First-principles data

[PET-MAD-S 1.6 (machine-learned potential)] ZnCl2, ultrathin sheet, +2% in-plane biaxial strain: strain energy = 5.646 meV atom⁻¹, mean in-plane stress (σxx + σyy)/2 (negative in compression) = 1.188 N/m
[PBEsol] monoclinic Ni2Pt2GeSi3 (Pm, monoclinic), +1.6% equibiaxial strain in (100), other strain components zero (remark: doubtful): strain energy = 8.231 meV atom⁻¹
[PBE] ferroelectric TaLiO3, (0001) in-plane biaxial strain of +2.4%: strain energy = 7.721 meV atom⁻¹, mean in-plane stress σ∥ (positive = tensile) = 4.874 GPa
[GFN1-xTB (tight binding)] SiGe (Cm), +1.5% shear strain between [001] and [010]: strain energy = 0.473 meV atom⁻¹, τ_shear = 0.437 GPa
[PET-OMAD-S (machine-learned potential)] 39R-SiC (R3m), +4.5% biaxial strain in the (0001) plane: strain energy = 67.49 meV atom⁻¹, mean in-plane stress σ∥ (positive = tensile) = 21.24 GPa
[MACE-MPA-0 (machine-learned potential)] Hg3Zn5S8 (P3m1), +3% biaxial strain in the (0001) plane: strain energy = 13.25 meV atom⁻¹, mean in-plane stress σ∥ (positive = tensile) = 2.999 GPa
[PET-OMat-S (machine-learned potential)] PdCrO2 (C2/m), -1.5% biaxial strain in the (001) plane: strain energy = 4.733 meV atom⁻¹, mean in-plane stress σ∥ (positive = tensile) = -4.372 GPa
[PET-OMat-S (machine-learned potential)] tetragonal Cu3Se2 (P-421m, tetragonal), +4.5% shear, axes [001] and [110]: strain energy = 3.030 meV atom⁻¹, τ_shear = 1.190 GPa